DFT results

Mg2NbIr(110) (F-43m), 13.5 Å thick film
functional: N12
calculated VBM–CBM gap: 0.00 eV

TiPdNiGa (F-43m), (110) surface, 4.2 Å film
functional: vdW-DF-cx
calculated VBM–CBM gap: 0.00 eV